Computed values

crystal, symmetry, case, theory, remark, result
aqueous [Cd(HO2)2(H2O)4], -, "octahedral, singlet, ligand bound by 2 O, protonated at O ×2; ligand, in any protonation state: peroxide", B3LYP-D4/C-PCM with no outer waters, -, O-H bond length of the most positive H 0.971 Å; zero-point energy 337.5 kJ/mol; coordination number of Cd 6
normal Ga-O bond near the interface of a-Al2O3 on a-InGa3Zn2O8, -, "0.9 Å into the amorphous InGa3Zn2O8 from interface 2, total charge 0, reaction: Ga-O + H2O → Ga-OH + H-O", r2SCAN + harmonic transition-state theory, "one path at one site in one model; only H's modes are counted, with one too many at the saddle; no tunnelling; not checked against measurements", "kinetic isotope effect on the reverse rate, hydrogen over deuterium (at 125 °C) 1.5; kinetic isotope effect on the reverse rate, hydrogen over deuterium (at 400 °C) 1.2"
free-standing (110) slab of polar orthorhombic (Pca21) Hf0.5Zr0.5O2 with 8 cation layers, -, "pristine surfaces, 2×1 lateral cell, c-axis polarization, Hf and Zr occupying alternate cation planes", one-shot HSE06 on r2SCAN+rVV10 orbitals and geometries, not checked against measurements; the k-mesh can miss a band edge, "electron affinity (from the bulk band edge, mean of both faces) 1.08 eV"
interstitial H at the Σ5 (310)[001] symmetric tilt grain boundary in bcc Mo, -, "one H atom per 0.31 nm² of boundary, pulled along its normal at 0 K with the lateral lattice held, 52-site bicrystal 5.2 Å across at its narrowest with boundaries 13 Å apart, strain counted from the clean bicrystal's length, tension positive", RPBE, not fully relaxed, normal stress (at 12% strain) 12.6 GPa
"a-InGaZnO4 (low density, 4.75 g/cc)", -, "O atom (bonded to 1 In and 2 Ga; 3.52 Å from the defect) at interstitial H (charge +1; as a hydroxyl; nearest metals Zn at 2.4 Å, Zn at 2.4 Å, Ga at 2.7 Å, In at 2.9 Å and Zn at 3.4 Å)", r2SCAN meta-GGA, such values missed their lab check; a learned potential made the glass, quadrupole coupling C_Q of ¹⁷O 5.60 MHz; field-gradient asymmetry η 0.70
hydroxylated (-111) face of monoclinic-phase HfO2 with singly coordinated OH at 2.3 nm⁻² and bridging OH at 2.3 nm⁻², -, "band of the O-H stretch of hydrogen-bonded OH bonded to two Hf (one mode per cell) at the reacting site before the step OH* + CF3COOH → O2CCF3* + H2O, cell area 1.3 nm²", rev-vdW-DF2, not checked against measurements, "infrared intensity (per cell, field normal to the surface) 38 km/mol"
"Mn–Ru pair (neutral atoms, isolated)", -, "pair energy minus the sum of the isolated-atom energies, lowest state found", scalar-relativistic MP2, "not checked against measurements; less sure, as one determinant describes the pair poorly; far from CCSD(T), as second order isn't enough", interaction energy (1.4 Å apart) 6.560 eV; interaction energy (1.5 Å apart) 1.004 eV
bare (0001) surface of α-Al2O3, -, "ordered monolayer of the alcohol C12H26O (R-OH → RO* + H*, R = dodecyl, H* on a surface anion), 2-molecule cell, 3.41 molecules/nm²", BEEF-vdW on rev-vdW-DF2 geometries, not checked against measurements, "reaction energy per molecule (from the uncoated surface and the gas, negative if favourable) -2.31 eV"
gas-phase reaction Ru(C2H5)Cp(CO)2 + HOSiH2OSiH2OH → Ru(OSiH2OSiH2OH)Cp(CO)2 + C2H6, -, second reactant: a molecular model of a pair of neighbouring silanols; surface modeled: silica, PBE0-D3(BJ)//ωB97X-D3(BJ), not checked against measurements, reaction enthalpy at 298 K -21.0 kJ/mol
the reaction SiH2OH* → SiHOH* + H* on Si-terminated hexagonal MoSi2(10-11), -, -, optB88-vdW//rev-vdW-DF2, not checked against measurements; the surface itself rearranges, reaction energy (each species adsorbed separately) -0.37 eV
"Ir(111)-(2×2)-O (θ = 1/4, fcc sites)", -, "surface Ir atom (bonded to H and 9 Ir; 1.2 Å below the adsorbate-free surface's top heavy atom) beside reacted PH3 (split into HP (on Ir and O), OH (with O from the slab, with no bond to the surface) and H (on Ir)), adsorbed at a surface density of 0.98 × 10¹⁴ per cm²", PBEsol ΔSCF on r2SCAN+rVV10 geometries, "its lab check passed, but had no case like this; other products may be lower", "core-level Ir 4f7/2 binding energy (from the Fermi level, calibrated to one measured line) 60.21 eV; core-level Ir 4f7/2 binding-energy shift (relative to the substrate's own line) -0.59 eV"
ordered Ge0.25Si0.75, #115, "point defect C_i, ordered phase of the alloy", HSE06 hybrid DFT, a lower state may be missing; this method missed its lab check, highest stable charge 1 e
"cleavage of chlorine from surface-bound SiCl3OCH(CH3)2, with SiCl2OCH(CH3)2 and Cl both staying adsorbed, on C54-TiSi2(111) terminated by silicon", -, -, harmonic transition-state theory on RPBE//rev-vdW-DF2, -, "log10 of the backward rate constant in s⁻¹ (300 °C, per site at unit coverages) 1.7; log10 of the reaction probability per collision from the gas (300 °C) -16.3"
the gas-phase reaction Hf(NHtBu)4 → Hf(NH2)(NHtBu)3 + Me2C=CH2, -, -, ωB97M-V//PBE0-D3(BJ), not checked against measurements, activation enthalpy at 298 K (one step) 291.6 kJ/mol; Gibbs energy of activation at 298 K and 1 bar (one step) 291 kJ/mol; Gibbs energy of activation at 500 K and 1 bar (one step) 290 kJ/mol; Gibbs energy of activation at 700 K and 1 bar (one step) 289 kJ/mol
Ga2O3 in the amorphous state, -, "Ga atom (bonded to 5 O; 3.42 Å from the defect) at an O vacancy holding one H (charge -1; as H on metal; the missing O was bonded to 3 Ga; nearest metals Ga at 1.6 Å, Ga at 1.6 Å, Ga at 2.1 Å, Ga at 3.3 Å and Ga at 3.4 Å)", r2SCAN meta-GGA, "such values missed their lab check; a learned potential made the glass; metals trap two of the electrons, and in HSE06 such forms are almost never as stable as charge +1", quadrupole coupling C_Q of ⁷¹Ga 6.0 MHz; field-gradient asymmetry η 0.84
MeNH2 adsorbed on bare RuAl(110), -, "molecular adsorbate, areal density 1.00 nm⁻²", vdW-DF2, the same calculation in r2SCAN+rVV10 missed its lab check, adsorption energy (negative if bound) -0.93 eV
"O3/Si0.5Ge0.5(100)-p(2×2), bare surface, buckled dimers", -, "coverage 0.82 per nm², reacted: split into 3 × O (on Si), 2 O-O bonds opened", ωB97M-V//r2SCAN+rVV10, the same calculation in r2SCAN+rVV10 missed its lab check; one random arrangement of the alloy; other products may be lower, reactive adsorption energy from the gas (negative if exothermic) -14.14 eV
Cl substituting for Ti at the coincidence interface of C54 TiSi2(001) with Ru(0001), -, "most stable site, one solute atom per 0.79 nm², matched at 1:3 surface cells, rotated by 29.9°, Ru strained by 2% and 1.4%, with a the shortest axis and c the longest", r2SCAN meta-GGA, "an idealized interface, with no sites tried inside the Ru", shortest Cl-Ru distance from the solute 2.27 Å; shortest Cl-Si distance from the solute 2.90 Å; Bader charge of the Cl solute -0.53 e; Voronoi volume of the Cl solute 14.9 Å³
gas-phase reaction BMe2(iPr) → BMe2 + iPr, -, -, a collision-limit estimate on PBE0-D3(BJ), not checked against measurements, log10 of an upper bound on the high-pressure rate constant in s⁻¹ (200 °C) -22.1; log10 of an upper bound on the high-pressure rate constant in s⁻¹ (300 °C) -14.8; log10 of an upper bound on the high-pressure rate constant in s⁻¹ (400 °C) -9.6
ZrNiAl, #189, r2SCAN lattice parameters and atomic positions, r2SCAN+SOC, -, ballistic conductance per area (across the (0001) plane) 0.574 ×10¹⁵ S/m²; ballistic conductance per area (across the (10-10) plane) 0.122 ×10¹⁵ S/m²; ballistic conductance per area (across the (11-20) plane) 0.122 ×10¹⁵ S/m²; ballistic conductance per area (across the (10-11) plane) 0.500 ×10¹⁵ S/m²
tetragonal ZrO2, -, point defect Re_Zr, DD-RSH-CAM, "spin-orbit coupling matters here, and is left out; less sure for a partly filled d or f shell", transition level above valence band (0/-1) 4.97 eV; transition level below conduction band (0/-1) 1.69 eV
"Al–Nb pair (neutral atoms, isolated)", -, "different orbitals for different spins, lowest state found", scalar-relativistic r2SCAN, -, net number of unpaired spins (1.8 Å apart) 2; net number of unpaired spins (2 Å apart) 6; net number of unpaired spins (2.2 Å apart) 6; net number of unpaired spins (2.4 Å apart) 6
"initially bare Al(111), after adsorbing 1.2 I per nm²", -, 0.83 nm² cell, r2SCAN+rVV10, -, mean Bader charge before the modification (surface Al bonded to 1 I of the added atoms) 0.01 e; mean Bader charge after the modification (surface Al bonded to 1 I of the added atoms) 0.26 e; mean length of the intact back bonds to Al before the modification (surface Al bonded to 1 I of the added atoms) 2.833 Å; mean length of the intact back bonds to Al after the modification (surface Al bonded to 1 I of the added atoms) 2.861 Å
gas-phase dissociative electron attachment e⁻ + WO(NMe2) → W(NMe2)⁻ + O, -, -, ωB97M-V//ωB97X-D3(BJ), not checked against measurements, thermochemical threshold energy at 0 K 6.72 eV